DFT results

Calculations on (cyclopentadienyl)tris(dimethylamido)hafnium adsorbed on a full inhibitor layer of CF3COOH (bound by CF3COOH + OH* → C2O2F3* + H2O; 3.4 per nm²), less one molecule per cell, on amorphous SiO2 with 4.1 OH per nm² (1.45 nm² cell) with transition-state theory on ωB97M-V//r2SCAN+rVV10 (remark: not checked against measurements; one patch of a glass that a learned potential made; the slab has a lower form; with estimated vibrations) yield a kB T² d ln k_des/dT for molecular desorption at 250 °C of 0.78 eV, a log10(k_des/s⁻¹) for molecular desorption at 150 °C of 9.8, a log10(k_des/s⁻¹) for molecular desorption at 250 °C of 11.6 and a log10(k_des/s⁻¹) for molecular desorption at 350 °C of 12.8.